First-principles data

r2SCAN+rVV10 run on PdZnIn intermetallic in Cmcm finished: net magnetic moment μ = 0.00 μB per atom